DFT results

formula & symmetry & case & method & result \\
\hline
tetragonal Mo$_2$O$_8$PbSr & I-4 & -0.8% axial strain in the [001] direction & DFT (PBEsol) & E$_{strained}$ − E$_{unstrained}$ 0.273 meV atom⁻¹; uniaxial stress (+ tensile, − compressive) -0.586 GPa \\
Lu2Fe17 & R-3m & - & r2SCAN meta-GGA & calculated band gap E$_g$ 0.00 eV \\